[PBEsol on HSE06 geometries] diamond cubic Si (space group Fd-3m), Bi on Si's site next to interstitial Si, charge 0, spin 1/2, about Cs symmetry, nucleus: Si with 4 Si at 2.35 to 2.43 Å, 3.24 Å from the atom with the most spin, mean of 2 alike: integrated spin magnetization in the atom's Voronoi volume = 0.028 electrons